BeCo2Ge (Fm-3m): calculated and measured properties

### Lattice constant a
| source | value | notes |
|---|---|---|
| PBEsol | 5.431 Å | calculated |
| expt. | 5.46 Å | MnCu2Al type (L2_1) |